Simulation summary

* magnesium diboride, thin (10-11)-oriented layer, film thickness ~11 Å: HSE06 work function φ 3.40 eV
* Zr2AuAl2 in #127, (100) face, film thickness 9.8 Å: HISS+SOC work function φ 3.84 eV
* Mg5IrPd4 in P4/mmm, (101) surface, 9.3 Å film: LDA work function φ 3.73 eV
* CeNi2As2 in #129, (100) face, film thickness 6.3 Å: HSE06 work function φ 4.10 eV
* Ca4AuSnN2 in Amm2, (010) surface, 8.7 Å film: BEEF-vdW work function φ 3.26 eV
* platinum monoboride in #164, (11-20) face, film thickness 6.1 Å: MGGAC work function φ 4.89 eV
* La3ZnIn2 in #123, (101) face, film thickness 10.8 Å: PBEsol work function φ 3.22 eV
* TaPd3 in #59, (001) face, film thickness 14.5 Å: MS-PBEl work function φ 4.67 eV
* Sr5Ca in #123, (110) face, film thickness 13.1 Å: vdW-DF2 work function φ 2.78 eV
* TaSnSSe3, Bi atom occupying a Se lattice site (Bi_Se) (next to 1 Sn and 2 Ta) in a sheet, with 16.7% bismuth: MS2 (remark: doubtful) work function φ 4.98 eV
* ZnIn2GeN4 in #121, (100) face, film thickness 11.9 Å: PBEsol work function φ 5.69 eV
* YB2C in #55, (100) face, film thickness 10.0 Å: r2SCAN work function φ 2.96 eV
* NiSi, (001) film, about 11 Å thick, with Hf for the outermost Ni: r2SCAN work function φ 4.31 eV
* V5Ru2 in #12, (100) face, film thickness 9.3 Å: optB88-vdW work function φ 4.22 eV
* Mg7In2 in #162, (11-20) face, film thickness 11.0 Å: r²SCAN+D4 work function φ 3.63 eV
* VAu in #11, (010) face, film thickness 4.1 Å: PBEsol work function φ 4.49 eV
* Ti4InGeC2 in #187, (11-20) face, film thickness 7.7 Å: HSE06 work function φ 3.37 eV
* MgTiTa in #129, (110) face, film thickness 4.6 Å: r2SCAN work function φ 4.02 eV
* Ir3Co in #44, (100) face, film thickness 8.1 Å: vdW-DF-C09 work function φ 4.53 eV
* SbSeO, Pb atom occupying a Sb lattice site (Pb_Sb) in a sheet, substituted fraction x = 1/10: mBEEF (remark: doubtful) work function φ 5.10 eV
* Ba2TaS2Se2 in #139, (100) face, film thickness 9.5 Å: r2SCAN work function φ 3.17 eV
* Nb2FeGa3 in P63/mmc, (10-10) surface, 8.7 Å film: HISS (remark: doubtful) work function φ 4.24 eV
* OsOF3 in #63, two-dimensional crystal, 2-layer-thick film: rev-vdW-DF2 work function φ 7.93 eV
* HfZr2CN2 in #139, (110) face, film thickness 6.9 Å: PBEsol work function φ 2.71 eV